compound; space group; case; method; remark; result
intermetallic Ti2MoCu (1 1 0); Fm-3m, No. 225; thickness t = 4.3 Å; PBEsol+DMFT; -; calculated energy band gap 0.0 eV
A15 PdV3; Pm-3n, No. 223; Rh_Pd, on 1 of 8 sublattice sites; r2SCAN+SOC; -; electronic DOS in a window of about ±0.4 eV centered on the Fermi energy 1.226 states/eV per atom
Ga4P3As; P2221, No. 17; Vac_P× (site 1 of 3), 32-atom host supercell, chemical potentials taken from the elemental phases; DFT (LDA); doubtful: it includes the strain energy of another functional's geometry; E_f 3.5 eV
SnGe2Se2Te; P3m1; Bi substituting for Ge (site 3 of 4), 25% Bi; DFT-HSE06; -; calculated HOMO-LUMO energy gap ΔE_HL 0.000 eV
lanthanum gold silicide LaAuSi; P63mc, No. 186; -; DFT-HSE06; -; electronic DOS in a window of about ±0.4 eV centered on the Fermi energy 0.370 states/eV per atom
titanium niobium boride Ti2NbB4; Immm, No. 71; (1 0 0) face, thickness t = 7.6 Å; DFT-r2SCAN; -; electronic DOS in a window of about ±0.2 eV centered on the Fermi energy 0.471 states/eV per atom
intermetallic NbPd14Al; P4/mmm, No. 123; Nb_Pd× (site 5 of 5), 32-atom host supercell, chemical potentials taken from the elemental phases; DFT-r2SCAN; -; E_f -1.4 eV
NaH2I; P21/m, No. 11; -; N12; doubtful; hole effective mass (harmonic mean over directions) 1.299 m_0
Ba4CaTe5; R-3m; (11-20) surface, 7.2 Å film; HISS; -; electron affinity (EA) 2.4 eV
intermetallic SrCa3Zn (0 1 0); Cm, No. 8; thickness t = 4.1 Å; DFT-r2SCAN; -; surface energy 0.5 J m-2
yttrium platinum phosphide YPt3P; Pm, No. 6; Vac_Pt× (9-fold site), cell size N_atoms = 30; DFT-r2SCAN; -; electronic DOS in a window of about ±0.4 eV centered on the Fermi energy 0.470 states/eV per atom
Zn2Si2As3Sb; C2, No. 5; -; mBJ; -; "calculated max. energy gap near E_F 1.395 eV; calculated HOMO-LUMO energy gap ΔE_HL 1.395 eV"